{"compound": "gaseous Hthd", "system": "name: 2,2,6,6-tetramethyl-3,5-heptanedione (enol)", "method": "ωB97M-V//ωB97X-D3(BJ)", "remark": "not checked against measurements; more diffuse functions might bind the anion more; the ion is at best metastable", "vertical photodetachment energy of the anion [eV]": 0.18}